[DFT (PBEsol)] La-Pt-Mg-In compound La4Pt4MgIn [P4/m, no. 83] (remark: doubtful): ΔH_mix relative to La2Pt2In (P4/mbm) and La2Pt2Mg (P4/mbm) = -0.051 meV per atom